Computed values

We ran rev-vdW-DF2 on an ordered monolayer of the sulfonic acid C4H10O3S (R-SO3H → RSO3* + H*, R = butyl, H* on a surface anion) on bare tetragonal SrTiO3(001), TiO2-ended (4.95 molecules per nm², 3 per cell) (remark: this kind of calculation missed its lab check) and found that its molecular layer thickness, taken as the vertical distance from the uncoated surface's top atom to the layer's top atom, H not counted is 7.9 angstrom.
When Cl diffusing outward at the hexagonal MoSi₂(101̄1) surface with Si termination (1.4 at./nm² of Cl, subsurface-to-surface migration between the most stable sites, starting depth up to 2.15 Å) is calculated with r2SCAN+rVV10 on rescaled rev-vdW-DF2 geometries (remark: not checked against measurements; metastable, as a structure with a displaced host atom lies over 1 eV lower; a lower route may have been missed; the saddle leads to a state with a displaced host atom; not the effective barrier, as the route passes a lower minimum that would trap the atom), the energy of the saddle point relative to the starting site, without zero-point energy is 0.18 eV.
We ran r2SCAN on r2SCAN+rVV10 geometries on a C atom (in a molecule with no bond to the surface; bonded to 3 H and C; one of 2 alike) of intact adsorbed ZnEt2 on low-cristobalite SiO₂ (101) facet carrying trimethylsilyloxy groups at 2.4/nm² and OH at 2.4/nm² (surface concentration Γ = 0.61 nm⁻²) (remark: one of several forms of this termination) and found that its Q_Bader of C (ground state) is 0.05 e, its Bader charge on C in the core-hole state, including the charge of the hole is -1.09 e and its increase in the adsorbate's Bader electron population with the core hole (an overestimate of the charge transfer) is 0.08.
When adsorbed SiH₂I on NiSi(111) (mixed Ni/Si termination, Cl precoverage 6.9 nm⁻²) (periodic surface cell of 1.16 square nanometres) is calculated with RPBE//rev-vdW-DF2 (remark: the same calculation in rev-vdW-DF2 missed its lab check on clean surfaces), the formation energy E_f with respect to gaseous SiH₄, HI and H₂ is -0.03 eV and the change in adsorption energy relative to the clean surface (positive = weaker binding) is 1.14 eV.
When the etch step (*Si)SiBr3 + Br(g) → *Si• + SiBr4(g) (Br• breaking the last Si-Si back bond; once the site has reacted with 2 HBr) on silicon (100)-(2×1) with a single hydrogen on each dimer atom (in-plane supercell area: 1.18 nm2) is calculated with transition-state theory on rev-vdW-DF2//r2SCAN+rVV10 (remark: r2SCAN+rVV10 missed its lab check on barriers; a barrierless path may exist; semilocal DFT tends to lower or remove radicals' barriers; the path was followed in a higher electronic state), the log10(k/s⁻¹) from the adsorbed state at 25 °C is 3.0, the log10(k/s⁻¹) from the adsorbed state at 250 °C is 6.9 and the log10(k/s⁻¹) from the adsorbed state at 600 °C is 9.0.
When the reaction HCOOH* → HCO* + OH* on Ru(0001) precovered with 1.3 dmpd per nm² (1.59 nm² cell, dmpd: 2,4-dimethylpentadienyl) is calculated with harmonic transition-state theory on optB88-vdW//rev-vdW-DF2 (remark: the same calculation in rev-vdW-DF2 missed its lab check on clean surfaces' barriers; any barrier to entering the layer is left out), the base-10 logarithm of the reaction probability per incident gas molecule at 300 °C, if not blocked by the layer is 0.0.
We ran G0W0@ωB97X-D3(BJ)//ωB97X-D3(BJ) on gaseous iBu (name: isobutyl radical) (remark: not checked against measurements) and found that its ionization energy of occupied level 1, counted from the highest, degenerate levels grouped is 8.5 eV, its ionization energy of occupied level 2, counted from the highest, degenerate levels grouped is 12.1 eV, its ionization energy of occupied level 3, counted from the highest, degenerate levels grouped is 12.3 eV, its ionization energy of occupied level 4, counted from the highest, degenerate levels grouped is 12.5 eV, its ionization energy of occupied level 5, counted from the highest, degenerate levels grouped is 13.4 eV and its ionization energy of occupied level 6, counted from the highest, degenerate levels grouped is 13.9 eV.
When C-substituted AlSb (F-43m, Sb-site dopant fraction 6.25%, dopant concentration 1.1×10²¹ cm⁻³) (periodically arranged neutral impurities, cell dimensions from r2SCAN+rVV10 for the undoped crystal, no spin-orbit interaction) is calculated with HSE06 on r2SCAN geometries (remark: this method missed its lab check), the hole optical mass is 0.437 m_0 and the intraband plasma frequency is 1.84 eV.
We ran LAK on r2SCAN geometries on an O atom (bonded to 2 In and 2 Zn; 2.85 Å from the defect) at an O vacancy with one H 4.6 Å away (charge -1; as H on metal; the missing O was bonded to 3 In and 1 Zn; the metals nearest to the vacant site are In at 1.7 Å, In at 2.3 Å, In at 2.5 Å, In at 2.5 Å and Zn at 3.5 Å) in amorphous In-Zn-O with In:Zn = 1:1 (remark: such values missed their lab check; a learned potential made the glass; it may ionize in a larger cell; metals trap two of the electrons, and in HSE06 such forms are almost never as stable as charge +1) and found that its ¹⁷O NMR quadrupolar coupling parameter C_Q is -1.32 MHz.
We ran RPBE on rescaled r2SCAN geometries on a suspended (101̄1)-oriented film, 0.42 nm in thickness, of rhenium (Re) (P6₃/mmc) (4 atomic layers thick, both Re surface layers 0.35 Å above the subsurface layer as cut, current in the [12̄10] direction at 300 K) (remark: not checked against measurements) and found that its Sharvin conductance per width GSh/W at a Fermi-level offset of -0.2 eV is 10.6 G₀/nm, its Sharvin conductance per width GSh/W at a Fermi-level offset of -0.1 eV is 9.06 G₀/nm, its Sharvin conductance per width GSh/W at a Fermi-level offset of +0.1 eV is 7.94 G₀/nm and its Sharvin conductance per width GSh/W at a Fermi-level offset of +0.2 eV is 9.56 G₀/nm.
We ran optB88-vdW//rev-vdW-DF2 on AlCp adsorbed on Al-terminated Ni2Al3(10-11) (remark: the same calculation in rev-vdW-DF2 missed its lab check) and found that its formation energy (against AlCp(g)) is -1.69 eV and its E_form (ref. Al(s), CH₄(g), H₂(g)) is 4.90 eV.
We ran r2SCAN+rVV10//rev-vdW-DF2 on the reaction CCHCC* → CHC* + C2* on Ir(100) (remark: not checked against measurements) and found that its ΔE_rxn (species adsorbed separately) is 0.13 eV.